Simulation summary

The reaction O-SiH2(NEt2)* + H2O → O-SiH(NEt2)(OH)* + H2 (co-reactant's ligand exchange; following O-H* + SiH2(NEt2)2 → O-SiH2(NEt2)* + HNEt2; the grafted Si is bonded to one O of the surface) on α-cristobalite SiO2(101) with 4.9 single silanols per nm² (1.63 nm² cell) was studied in RPBE//r2SCAN+rVV10 (remark: r2SCAN+rVV10 missed its lab check on barriers; a higher saddle may lie on the way), where its activation barrier (from the adsorbed state) equals 1.66 eV, its transition-state energy (relative to the separated reactants) equals 1.34 eV and its reverse barrier (from the adsorbed products) equals 1.26 eV.